Simulation summary

formula; space group; case; theory; calculated widest gap near the Fermi level [eV]; calculated gap between filled and empty levels [eV]
Mg2Cd2ZnS5; Cm; -; DFT-HSE06; 3.062; 3.062
ScGaAlN3; Cmc21; neutral Ga-on-Sc antisite, 24-atom cell; DFT-PBEsol; 2.682; 2.682